{"formula": "TaAs", "sg": "I41md", "case": "free-standing 1.24 nm diameter [100] nanowire, 24 atoms per repeat, as Ta12As12, 300 K, current along the wire, by projection on atomic spheres", "xc": "r2SCAN meta-GGA", "remark": "partly reconstructed from the ideal cut; magnetic here, unlike the bulk, perhaps spuriously; its moments gain little, and may vanish with more k-points; very sensitive to the Fermi level", "proportion of the total ballistic conductance G_bal on atoms with reduced coordination [%]": 63.0}
{"formula": "amorphous SiO₂ with 4.1 OH groups/nm²", "case": "O atom (in a molecule with no bond to the surface; bonded to C; accepting 2 H bonds from O) of intact adsorbed tBuCOOH, coverage 0.69 per nm²", "xc": "PBEsol ΔSCF on r²SCAN+rVV10 geometries", "remark": "not checked against measurements; one small patch, and a learned potential made the glass; the surface is metastable, as it has a lower form", "core-level O 1s binding-energy shift (relative to O bonded to C in gaseous tBuCOOH) [eV]": 0.23}
{"formula": "hydroxylated monoclinic HfO2(-111), with 2.3 terminal OH and 2.3 bridging OH per nm²", "case": "surface O atom (bonded to 3 Hf, and to Mo of the adsorbate; 1.1 Å below the adsorbate-free surface's top heavy atom) beside intact adsorbed MoO2Cl2, coverage 0.76 per nm²", "xc": "HSE06 ΔSCF on r²SCAN+rVV10 geometries", "remark": "its lab check passed, but had no case like this", "O 1s core ionization energy (relative to the vacuum level of the surface with no adsorbate, calibrated using one experimental peak) [eV]": 535.52, "O 1s BE shift from the substrate signal [eV]": 0.32}
{"formula": "amorphous Ta₂O₅ with 4.7 OH/nm²", "case": "full inhibitor layer of aniline (bound by aniline + OH* → C6H6N* + H2O), 1.27 nm² cell, 3.9 molecules per nm²", "xc": "r²SCAN+rVV10", "remark": "this method missed its lab check on layers' densities and losses; one patch of a glass that a learned potential made; the full layer is unfavourable at 200 °C and 100 Pa; the slab has a lower form", "mean reaction energy, ΔE_rxn, per molecule [eV]": 0.15, "re-adsorption reaction energy of the least strongly bound molecule [eV]": 0.34}
{"formula": "two-atom system of uncharged Ti and Ni in free space", "case": "lowest electronic state found, relative to the separate atoms", "xc": "scalar-relativistic CCSD(T)", "remark": "not checked against measurements", "energy relative to the separated atoms at R = 0.6 Å [eV]": 551.0, "energy relative to the separated atoms at R = 0.7 Å [eV]": 298.7, "energy relative to the separated atoms at R = 0.8 Å [eV]": 172.2, "energy relative to the separated atoms at R = 0.9 Å [eV]": 102.9, "energy relative to the separated atoms at R = 1 Å [eV]": 61.18, "energy relative to the separated atoms at R = 1.1 Å [eV]": 35.49}
{"formula": "a-In–Ga–Zn–O with cation ratio In:Ga:Zn = 10:1:1", "case": "O atom (bonded to 4 In; 3.58 Å from the defect) at interstitial H (charge +1; as a hydroxyl; nearest metals In at 2.6 Å, In at 2.7 Å, In at 2.7 Å, Ga at 2.9 Å and In at 3.0 Å)", "xc": "HSE06 on r²SCAN geometries", "remark": "such values missed their lab check; a learned potential made the glass", "C_Q (e²qQ/h) of ¹⁷O [MHz]": -2.83}
{"formula": "amorphous InGaZnO4", "case": "Ga atom (bonded to 4 O; 3.80 Å from the defect) at an O vacancy (charge 0; the missing O was bonded to 2 In and 1 Zn; nearest metals Zn at 1.7 Å, In at 1.8 Å, In at 2.2 Å, Zn at 2.7 Å and Zn at 3.1 Å)", "xc": "r2SCAN meta-GGA", "remark": "not checked against measurements; a learned potential made the glass; with the core hole its sign may differ", "initial-state gallium 1s core-electron binding energy minus its mean value in the film without defects [eV]": 0.14, "initial-state Ga 1s core-level shift (CLS) from the same atom's binding energy in the pristine structure [eV]": -0.01}
{"formula": "a free-standing (-101) film of 8 cation layers cut from monoclinic (P21/c) ZrO2", "case": "at -3% biaxial strain, bare", "xc": "one-shot HSE06 on r²SCAN+rVV10 orbitals and geometries", "remark": "not checked against measurements", "surface formation energy (mean of both faces, relative to the equally strained crystal) [J/m²]": 1.29, "energy with respect to strain-free monoclinic bulk (P21/c) [meV per cation]": 386.1, "energy of the bulk counterpart under the same strain above the strain-free bulk P21/c phase [meV per cation]": 50.6}